{"compound": "D1a WNi4", "method": "RPBE + Boltzmann transport", "remark": "the same calculation in r2SCAN missed its lab check", "phonon-limited electrical resistivity along a at 295 K [μΩ·cm]": 35.7, "electrical resistivity due to phonon scattering at 295 K, current along c [μΩ·cm]": 21.2, "directionally averaged electron-phonon resistivity at 295 K [μΩ·cm]": 29.1}
{"compound": "CaAg2", "space_group": "Imma, No. 74", "method": "r2SCAN + Boltzmann transport", "remark": "this method missed its lab check", "phonon-limited electrical resistivity along a at 295 K [μΩ·cm]": 5.65, "b-axis phonon-limited resistivity at 295 K [μΩ·cm]": 10.4, "electrical resistivity due to phonon scattering at 295 K, current along c [μΩ·cm]": 7.89, "directionally averaged electron-phonon resistivity at 295 K [μΩ·cm]": 7.51}
{"compound": "L12 NbRu3", "method": "r2SCAN + Boltzmann transport", "remark": "this method missed its lab check", "phonon-limited electrical resistivity at 295 K [μΩ·cm]": 12.8, "phonon-limited electrical resistivity at 373 K [μΩ·cm]": 16.6}
{"compound": "Lu2Au2In", "space_group": "P4/mbm, No. 127", "method": "RPBE + Boltzmann transport", "remark": "the same calculation in r2SCAN missed its lab check; the phonons aren't converged; the lattice has imaginary phonons at 295 K in one or more functionals", "phonon-limited electrical resistivity along a at 295 K [μΩ·cm]": 54.5, "electrical resistivity due to phonon scattering at 295 K, current along c [μΩ·cm]": 23.4, "directionally averaged electron-phonon resistivity at 295 K [μΩ·cm]": 37.8}